Calculated properties

formula & space group & case & theory & remark & result \\
\hline
AuAsSe & #11 & P = 1.5 GPa & PBEsol & doubtful & average DOS within approximately ±0.2 eV of the Fermi level 0.354 states/eV per atom \\
B19 MoRh & #51 & uniaxial strain ∥ [100]: -1.2% & LAK & - & average DOS within approximately ±0.2 eV of the Fermi level 0.797 states/eV per atom; Fermi-surface average of vF 5.105 10⁵ m/s \\